Computed values

AlF6MnTl (P312, trigonal), neutral interstitial He atom (He_i), simulation box of 27 atoms
functional: r2SCAN meta-GGA
calculated largest spacing between adjacent energy levels near the Fermi level: 3.809 eV
calculated HOMO-LUMO gap: 3.809 eV

Pt2Ta (Pnma, orthorhombic), (0 0 1) face, 17.0 Å thick
functional: r2SCAN meta-GGA
mean nearest-neighbour distance: 2.661 Å
film thickness t from the outermost nuclear positions: 15.72 Å
closest atom–atom distance: 2.583 Å

Ca2PtRh3 (R-3m, rhombohedral), Ag dopant on a Rh site (Ag_Rh), 1 out of 12
functional: r2SCAN meta-GGA
substitution energy E_sub: 0.21 eV

Hf2Nb3Sn4TaZr2 (C2, monoclinic)
functional: r2SCAN+D3(BJ)-ATM
remark: doubtful: the cell and its end members may not have kept one structure
energy of mixing ΔE_mix (reference states: HfZrNb2Sn2 and HfZrTa2Sn2, both in space group I4mm): 0.268 meV atom⁻¹

Au5Co3CuIn6 (P31m, trigonal), middle pair
functional: MACE-MPA-0 (machine-learned potential)
E(pair) − E(isolated defects): -0.038 eV

TiMn2Al (Fm-3m), (110) surface, 10.4 Å film
functional: vdW-DF-cx
remark: doubtful
electron work function: 4.59 eV

Al3Ca3Ge2Pd (P31m, trigonal), Ga dopant on a Ge site (Ga_Ge), 1 out of 6
functional: SG4
near-Fermi-level density of states (DOS, window half-width ≈ 0.4 eV): 0.409 states/eV per atom

CuGa3Nd2Zn4 (P-4m2, tetragonal)
functional: HISS
near-Fermi-level density of states (DOS, window half-width ≈ 0.4 eV): 0.312 states/eV per atom
degree of spin polarisation around E_F: -5.10 %
maximum local spin moment: 3.062 μB

Ta5TiW6 (Immm, orthorhombic)
functional: r2SCAN meta-GGA
volume per atom: 16.7 Å3/atom

Pb4SnS5 (I4/m), (100) surface, 13.9 Å film
functional: HSE06 hybrid DFT
calculated minimum direct band gap: 0.701 eV

TiPdNi4 (F-43m), neutral C interstitial, 24-atom cell
functional: r2SCAN meta-GGA
maximum displacement of a host atom from its unrelaxed position: 0.503 Å

LaIr2Ga2 (I4/mmm), neutral La-on-Ga antisite, 25-atom cell
functional: r2SCAN meta-GGA
average outward breathing displacement of the defect's nearest neighbours: 0.170 Å
maximum displacement of a host atom from its unrelaxed position: 0.414 Å

epsilon-Al8Fe5, Au dopant on a Fe site (Au_Fe) (12-fold site), 1 out of 10
functional: r2SCAN meta-GGA
near-Fermi-level density of states (DOS, window half-width ≈ 0.4 eV): 0.400 states/eV per atom
degree of spin polarisation around E_F: -28.78 %
total spin magnetic moment of the cell: 15.27 μB
maximum local spin moment: 2.356 μB

CrPd3Au (C2/c), (110) surface, 8.6 Å film
functional: r2SCAN+rVV10
remark: not the ground state
magnetization M: 0.77 Bohr magnetons per atom

Br2ClCs3 (P-3m1, trigonal), (10-10) face, 4.3 Å thick
functional: r2SCAN meta-GGA
conduction band minimum below the vacuum level: 1.08 eV

Ag2HgSiS4 (Pmn21), Sb substituting for Hg, 1 in 4
functional: HSE06 hybrid DFT
remark: doubtful: it includes the strain energy of another functional's geometry
substitution energy E_sub: 1.35 eV